Simulation summary

Crystal & Case & Theory & Remark & NQCC C_Q for ¹⁷O [MHz] \\
\hline
InGaZnO$_4$ (amorphous, quench rate = 3 K/ps) & O atom (bonded to 2 In and 1 Zn; 2.70 Å from the defect) at an O vacancy holding one H (charge -1; as H on metal; the missing O was bonded to 2 In and 1 Ga; nearest metals Ga at 1.7 Å, In at 1.8 Å, In at 2.2 Å, Ga at 3.3 Å and Zn at 3.5 Å) & LAK on r2SCAN geometries & such values missed their lab check; a learned potential made the glass; it may ionize in a larger cell; metals trap two of the electrons, and in HSE06 such forms are almost never as stable as charge +1; the sign means little, as η is near 1 & -3.21 \\